DFT results

The point defect Ta_Ti in karrooite (MgTi2O5) (1 in 12) was studied in PET-OMat-S+D3(BJ) (machine-learned potential), where its ΔE_sub equals 0.39 eV.
Within PBEsol, the point defect Pt_Ta in wolframite InTaO4 [P2/c] (1 in 4) is found to have a ΔE_sub of 9.54 eV.